DFT results

Compound  Space group  System  Method  Remark  K0 [GPa]
La3Sb2Te  P-3m1  -  MACE-MPA-0 (machine-learned potential)  -  50
ordered TiCuGe0.5Si0.5Sb  P-4m2  -  DFT (PBEsol)  -  113
CuGaNi2  P4/mmm  lattice fixed to that of Ni2CuSn  PET-OMat-S (machine-learned potential)  -  81
As3B2In4P3  P3m1  -  GAM  -  60
MgIr2CoC  P4/mmm  -  DFT (PBEsol)  -  239
BiO2  I41/amd  -  BEEF-vdW  -  96
GeLa3N  Pm-3m  -  PET-OMat-S (machine-learned potential)  -  71
Co2Rh2Ru3  R-3m  -  MACE-MPA-0 (machine-learned potential)  -  256
TlLuTe2  P63/mmc  on the lattice of CsLuTe2  DFT (PBEsol)  -  17
HfN3Zr2  P21/m  -  DFT (PBEsol)  -  273
CSb2Sc4  I4/mmm  -  r2SCAN meta-GGA  -  84
MgPtZr  P-62m  -  r2SCAN meta-GGA  -  129
Au5Pt  P-62m  -  DFT (PBEsol)  -  190
ordered K0.25Cs0.75I  Cmmm  -  r2SCAN meta-GGA  -  10
LiPbRhTi  F-43m  -  optB88-vdW  -  111
PtTi8  I4/mmm  -  SevenNet-0 (machine-learned potential)  doubtful: it relaxed to a cell whose proportions differ from the given one's by over 8%  124